DFT results

Formula  System  Method  Ground-state partial charge on O from Bader analysis [e]  QTAIM charge of O in the presence of the core hole, including the hole's charge [e]
hydroxylated α-cristobalite SiO₂(101) (single silanols, 4.9 OH/nm²)  surface O atom (bonded to H and Si, and to In of the adsorbate; donating an H bond to O; 0.2 Å below the adsorbate-free surface's top heavy atom) beside intact adsorbed InMe3, areal coverage of 0.61 per square nanometer  r2SCAN on r2SCAN+rVV10 geometries  -1.48  -0.89